DFT results

At the r2SCAN level, a gold dopant on a palladium site (AuPd) (site 3 of 3) in InPd$_{4}$La$_{2}$Si$_{3}$ [P$\bar{4}$m2] (1 out of 16) shows a substitution energy E$_{sub}$ of 0.43 eV. According to r2SCAN, Al$_{2}$ZnAu$_{4}$La [R$\bar{3}$m] has a unit cell dimension a of 4.405 Å and a c-axis length of 27.54 Å. According to PET-OMat-S+D3(BJ) (machine-learned potential), a neutral thallium vacancy (VTl) in TlKRb$_{2}$I$_{4}$ [P2/m] (pure-element reservoirs, 32-atom supercell) has a formation enthalpy of 1.46 eV. At the r2SCAN level, a neutral gallium vacancy (VGa) in GaInSc$_{2}$N$_{4}$ [R3m] (32-atom host supercell) shows an average outward movement of the atoms coordinating the defect site of 0.129 Å and a maximum host-atom displacement of 0.164 Å. According to PBEsol, the (0 1 0) surface of Ga$_{6}$NiCo$_{5}$ [Cmmm] (6.0 Å thin film) has a ⟨d$_{NN}$⟩ of 2.424 Å, a film thickness t from the outermost nuclear positions of 4.348 Å and a minimum nearest-neighbour distance of 2.374 Å. According to HSE06, the (1 1 0) surface of AlCo$_{2}$Ru [Fm$\bar{3}$m] (4.1 Å thin film) (remark: doubtful: it includes the strain energy of another functional's geometry) has a specific surface energy of 2.31 J/m2. At the PBEsol level, Ca2BiAs [P4/mmm] shows a volume per atom of 26.2 Å^3/atom. According to LDA, Zn$_{8}$Se$_{3}$Te$_{5}$ [P3m1] has a calculated largest spacing between adjacent energy levels near the Fermi level of 0.379 eV and a calculated highest occupied to lowest unoccupied eigenvalue gap of 0.379 eV.